Simulation summary

Calculations on the 237Np Mössbauer spectrum of NpBi₃Cs₃Se₈ (R3̄m) with r2SCAN+rVV10 yield an isomer shift against NpAl2 (Np) of -2 mm/s.